Calculated properties

Task: estimate the DFT (r2SCAN) result for the point defect N_C (next to 6 Ti) in ZrTi3C2 (space group P-3m1) (1 out of 12).
Answer: substitution energy -2.0 eV

Task: estimate the SevenNet-0 (machine-learned potential) result for the (11-20) facet of TaNbC (space group P3m1) (4.7 Å slab).
Answer: E_surf 2.8 J/m2

Task: estimate the hybrid DFT (HSE06) result for the point defect Al_Ni× in NiAgCu4Al2 (space group R3m) (supercell size: 32 atoms).
Answer: DOS within ~0.4 eV of EF 0.240 states/eV per atom

Q: What does DFT (LDA) give for Ge2SeTe (space group R3m)?
A: The computed VBM–CBM gap is 0.5 eV.